We ran PW91 on a neutral Mo vacancy defect (site 2 of 2) in TiMo3N4 (P-6m2) (32-atom supercell, referenced to the pure elements) (remark: doubtful: it includes the strain energy of another functional's geometry) and found that its formation energy is 0.98 eV.
We ran GGA-PBEsol on a neutral Co vacancy in Mn2CoCuSb2 (R3m) (24-atom cell, from the pure elements) (remark: doubtful: it includes the strain energy of another functional's geometry) and found that its formation energy is 1.15 eV.